Simulation summary

r2SCAN+rVV10//rev-vdW-DF2 predicts that the decomposition of surface-bound CH<sub>2</sub>CC to surface-bound CHCC and hydrogen adatom on Ru(0001) (remark: the same calculation in rev-vdW-DF2 missed its lab check) has an activation barrier from the adsorbed reactant of 0.67 eV.

optB88-vdW//rev-vdW-DF2 gives the reaction Si(CH3)(OC(CH3)(CHC(CH3)(O)))* → acac* + SiCH3* on Ir(111) (acac: acetylacetonate) (remark: the same calculation in rev-vdW-DF2 missed its lab check) an activation barrier from the adsorbed reactant of 0.63 eV.

RPBE//rev-vdW-DF2 gives the loss of one H atom from adsorbed CH<sub>3</sub>N(C)CH<sub>2</sub>CH<sub>2</sub>N(CH<sub>2</sub>)CH<sub>3</sub> to the Al/Ni-terminated NiAl(110) surface, leaving CH<sub>3</sub>N(C)CH<sub>2</sub>CH<sub>2</sub>N(CH)CH<sub>3</sub>* and H* an activation barrier from the adsorbed reactant of 0.90 eV.

RPBE//rev-vdW-DF2 gives NbCl<sub>5</sub>(a) → NbCl<sub>4</sub>(a) + Cl(a) on the Si-terminated (10-12) face of NbSi<sub>2</sub> (remark: the surface itself rearranges; it probably has a faster way to split) an activation barrier from the adsorbed reactant of 0.33 eV and an energy of the transition state relative to the gas-phase reactant of -0.52 eV.

rev-vdW-DF2 predicts that C2* decomposition to 2 C* over rhodium (111) (remark: this method missed its lab check) has an activation barrier from the adsorbed reactant of 1.01 eV.

rev-vdW-DF2 gives the reaction (CH3)3CNH2* → (CH3)3CNH* + H* on Si-terminated TaSi2(10-12) (remark: this method missed its lab check) an activation barrier from the adsorbed reactant of 0.96 eV and an energy of the transition state relative to the gas-phase reactant of -0.20 eV.

optB88-vdW//rev-vdW-DF2 predicts that the reaction Al(CH3)Cl* → AlCl* + CH3* on Mo(110) (remark: the same calculation in rev-vdW-DF2 missed its lab check; a pose with a barely broken bond is lower) has an activation barrier from the adsorbed reactant of 0.31 eV.

r2SCAN+rVV10//rev-vdW-DF2 gives SiCl2CH3* → SiClCH3* + Cl* on Cu(111) (remark: the same calculation in rev-vdW-DF2 missed its lab check) an activation barrier from the adsorbed reactant of 0.21 eV.

optB88-vdW//rev-vdW-DF2 gives the SiF<sub>2</sub>I(a) → SiFI(a) + F(a) step on the C49-TiSi<sub>2</sub>(021) slab terminated by Si (bulk cell with a < c < b) (remark: the same calculation in rev-vdW-DF2 missed its lab check; a pose with a barely broken bond is lower) an activation barrier from the adsorbed reactant of 0.74 eV.

r2SCAN+rVV10//rev-vdW-DF2 predicts that CH<sub>3</sub>CH<sub>2</sub>CH* → CH<sub>3</sub>CH<sub>2</sub>C* + H* on the Si-terminated tetragonal MoSi<sub>2</sub>(112) surface (remark: the same calculation in rev-vdW-DF2 missed its lab check) has an activation barrier from the adsorbed reactant of 0.82 eV.

rev-vdW-DF2 predicts that CH<sub>3</sub>NC(CH<sub>3</sub>)NCH<sub>2</sub>(a) → CH<sub>3</sub>NC(CH<sub>3</sub>)NCH(a) + H(a) on the Al-terminated (100) face of RuAl (remark: this method missed its lab check) has an activation barrier from the adsorbed reactant of 1.47 eV and an energy of the transition state relative to the gas-phase reactant of -1.95 eV.

rev-vdW-DF2 predicts that the loss of one H atom from adsorbed CH<sub>3</sub>CHCHC to the Ni/Si-terminated NiSi(111) surface, leaving CH<sub>3</sub>CCHC* and H* (remark: this method missed its lab check) has an activation barrier from the adsorbed reactant of 0.80 eV.